First-principles data

HSE06 ΔSCF on r2SCAN geometries run on tetragonal SrTiO3 (I4/mcm), La on Sr's site next to a vacancy of Ti, charge -3, atom: Sr with 12 O at 2.52 to 3.05 Å, 3.2 Å from the defect (remark: such values missed their lab check, which had only other elements) finished: core-level Sr 3d binding-energy shift (relative to the perfect crystal) = 0.07 eV
r2SCAN ΔSCF run on HfZrO4 (Pc), Al on Hf's site next to Sr on Hf's site, polar orthorhombic phase, Hf and Zr in alternate (001) planes, charge -3, atom: Sr with 8 O at 2.34 to 3.06 Å, part of the defect (remark: such values missed their lab check, which had only other elements) finished: core-level Sr 3d binding-energy shift (relative to Sr on Hf's site at charge -2) = 0.21 eV, initial-state part of the Sr 3d shift (relative to Sr on Hf's site at charge -2) = 0.20 eV, final-state (screening) part of the Sr 3d shift (relative to Sr on Hf's site at charge -2) = 0.01 eV